## trigonal AlGa5N6 (space group P3m1)
GGA-PBE results
calculated minimum direct band gap: 1.886 eV

## WSSe, ultrathin sheet, +1% biaxial strain in its plane
GFN1-xTB (tight binding) results
calculated band gap E_g: 1.93 eV

## Ga2AlAs3 (space group P3m1), -1.5% biaxial strain in the (0001) plane
PET-OMAD-S+D3(BJ) (machine-learned potential) results
atomic volume: 21.6 Å3/atom

## orthorhombic Ca2OI2 (space group Cmmm)
GGA-PBEsol results
lowest zone-centre optic mode frequency (negative when imaginary): -55.77 cm^-1

## orthorhombic WTiN (space group Cmmm)
PET-OMat-S (machine-learned potential) results
remark: without LO-TO splitting
highest optical phonon frequency at Γ: 711 cm^-1

## rhombohedral PbAl (space group R-3m)
PET-OMAD-S (machine-learned potential) results
atomic volume: 24.6 Å3/atom

## rhombohedral In4PAs2Sb (space group R3m)
PET-MAD-S 1.6 (machine-learned potential) results
bulk modulus: 54 GPa

## InBiSe3, ultrathin sheet
GGA-PBEsol results
lowest zone-centre optic mode frequency (negative when imaginary): 31.89 cm^-1

## monoclinic TiHfY2O7 (space group Cm)
MACE-MPA-0 (machine-learned potential) results
atomic volume: 15.9 Å3/atom

## CdHgSe2 (space group P-4m2), -0.5% biaxial strain in the (001) plane
WC results
remark: without LO-TO splitting
highest optical phonon frequency at Γ: 188 cm^-1

## tetragonal TiZrCa2O6 (space group P4/mmm)
GGA-PBEsol results
average electron effective mass: 0.58 m_e

## rhombohedral YbGePCl (space group R3m), on the lattice of YbGeAsCl
rev-vdW-DF2 results
remark: 4f levels left out
calculated minimum direct band gap: 1.069 eV